Computed values

Within DFT-PBEsol, Li₄YSc₃Te₈ (C2/m) is found to have a mean electron mass of 0.34 m_e.